{"compound": "amorphous InGaZnO₄", "system": "O atom (bonded to 2 Ga and 1 Zn; 2.88 Å from the defect) at an O vacancy holding two H (charge 0; as two H on metals; the missing O was bonded to 2 Ga and 1 Zn; nearest metals Ga at 1.7 Å, Ga at 1.9 Å, Zn at 2.0 Å, Zn at 3.8 Å and In at 3.9 Å)", "method": "r²SCAN", "remark": "not checked against measurements; a learned potential made the glass; with the core hole its sign may differ", "initial-state oxygen 1s core-electron binding energy minus its mean value in the film without defects [eV]": 0.55, "initial-state O 1s core-level shift (CLS) from the same atom's binding energy in the pristine structure [eV]": -0.14}